scission of surface-bound SiH(CH3)3 into surface-bound SiH(CH3)2 and CH3 on Ru(0001) predosed with Si to 11.8 atoms/nm², 1.02 nm² of surface per periodic cell by harmonic transition-state theory on rev-vdW-DF2 (remark: this method missed its lab check on clean surfaces' barriers; the barrier may be too high, as the path starts above the reactants' lowest state; counts from the reactant's rearranged layer; the top may be too high, as its layer is in a higher form than the reactant's; may be too fast, as any rise to the separated fragments isn't counted) => log10 of the probability of reaction per surface impingement from the gas at 300 °C -11.4
the reaction MoH2Cp2* → MoHCp2* + H* on Mo(110) precovered with 11.4 NH per nm², 1.75 nm² cell by harmonic transition-state theory on r2SCAN+rVV10//rev-vdW-DF2 (remark: the same calculation in rev-vdW-DF2 missed its lab check on clean surfaces' barriers; may be too fast, as any rise to the separated fragments isn't counted) => log10 of the reactive sticking probability at 300 °C, assuming no blocking by the layer -11.5
O2 dissociation (O2* → 2 O*) on Rh(111) with 2.0 preadsorbed CH2CHCH2 per nm², 1.01 nm² of surface per periodic cell by harmonic transition-state theory on optB88-vdW//rev-vdW-DF2 (remark: the same calculation in rev-vdW-DF2 missed its lab check on clean surfaces' barriers; any barrier to entering the layer is left out) => log10 of the reactive sticking probability at 300 °C, assuming no blocking by the layer 0.0